Calculated properties

Calculations on CrVZrN3 (P3m1) with DFT (PBEsol) yield a K_0 of 276 GPa. With PET-OMat-S (machine-learned potential), we obtain for Mg2Fe3In (R-3m, No. 166) a K_0 of 85 GPa.